The (0001) surface of NbGe2 in P6422 (13.5 Å film) was studied in WC+SOC, where its DOS near E_F (about ±0.2 eV) equals 0.671 states/eV per atom.
The point defect Y_Zr in Be17Zr2 in R-3m, no. 166 (sublattice concentration 1/4) was studied in HSE06 (remark: doubtful: it includes the strain energy of another functional's geometry), where its substitutional energy equals 1.1 eV.
The point defect Vac_Ga (q = 0) (next to 6 Ga and 8 Rh) in ScRh4Ga3 in Pmmm, no. 47 (32-site supercell) was studied in r2SCAN, where its mean outward displacement of first-shell atoms from the defect site equals -0.017 Å and its greatest distance moved by any host atom equals 0.098 Å.
Within HISS, Mo substituting for Y in Y3ScO6 in R-3 (1 in 12) is found to have a calculated widest band gap in the vicinity of the Fermi level of 4.286 eV, a calculated electronic gap between occupied and empty levels of 4.286 eV, a total spin moment per cell of 3 Bohr magnetons and a maximum atom-resolved spin moment of 2.058 Bohr magnetons.
Within PBEsol, the point defect Bi_i (q = 0) in AgCuBiO4 in Imma, no. 74 (28-atom cell, chemical potentials of the pure elements) (remark: doubtful) is found to have a formation energy E_f of -2.1 eV.
the (001) In2Al surface in C2/c, no. 15 (slab thickness = 6.7 Å) was studied in PET-MAD-S 1.6 (machine-learned potential) (remark: doubtful), where its E_surf equals 0.5 J m-2.
Within r2SCAN+SOC, the (100) TiW4 surface in I4/m, no. 87 (slab thickness = 10.6 Å) is found to have a calculated band-gap energy of 0.0 eV.
the (10-10) Zr3Ir2PdAl3 surface in P-62m, no. 189 (slab thickness = 12.3 Å) was studied in r2SCAN, where its calculated band-gap energy equals 0.0 eV.
The point defect As_Ru in RuAl2 in I4/mmm, no. 139 (sublattice concentration 1/9) was studied in r2SCAN, where its substitutional energy equals 4.3 eV.
Within PBEsol, WPt5Cu4 in P4/mmm, no. 123 is found to have a volume of 14 Å3/atom.
Within r2SCAN, the (001) surface of ScSeS in C2/m (10.1 Å film) is found to have a conduction band minimum below the vacuum level of 4.1 eV.
The (100) surface of CaO2 in Pna21 (3.5 Å film) was studied in PBEsol+D3(BJ) (remark: doubtful: it includes the strain energy of another functional's geometry), where its E_surf equals 1.3 J m-2.